First-principles data

| compound | functional | remark | result |
|---|---|---|---|
| rhombohedral RbNdO2 (10-14)/tetragonal Ga2AsP (112) [zincblende (110)] stack | r²SCAN+rVV10 | - | work of separation 0.60 J/m²; shortest distance across 1.84 Å; interface dipole -2.14 eV |
| hexagonal ScB2 (11-20)/monoclinic AlGa3N4 (010) [wurtzite (11-20)] stack | r²SCAN+rVV10 | this method failed a lab check: work of separation | work of separation 2.89 J/m² |
| rhombohedral NaErS2 (10-14)/tetragonal HgCdTe2 (100) [zincblende (110)] stack | r²SCAN+rVV10 | - | work of separation 0.29 J/m²; shortest distance across 2.67 Å; interface dipole -0.25 eV |
| orthorhombic LiB3O5 (210)/monoclinic BiO2 (100) stack | r²SCAN+rVV10 | - | work of separation 0.53 J/m²; shortest distance across 1.47 Å; interface dipole 2.09 eV |
| hexagonal Ti2GaC (0001)/cubic GaP (110) stack | r²SCAN+rVV10 | this method failed a lab check: work of separation | work of separation 3.45 J/m² |
| tetragonal TiAl (110)/tetragonal MgSiAs2 (101) stack | r²SCAN+rVV10 | this method failed a lab check: work of separation | work of separation 1.75 J/m² |
| orthorhombic Ru2Si (001)/orthorhombic Ta3N5 (001) stack | r²SCAN+rVV10 | this method failed a lab check: work of separation | work of separation 2.31 J/m² |
| C40 NbGe2 (0001)/fluorite-type NiSi2 (111) stack | r²SCAN+rVV10 | - | work of separation 2.31 J/m²; shortest distance across 2.39 Å; contact potential -0.32 eV |